Au2CoSn (Fm-3m)
functional: optPBE-vdW
remark: not the ground state; doubtful
magnetic moment: 0.44 μB/atom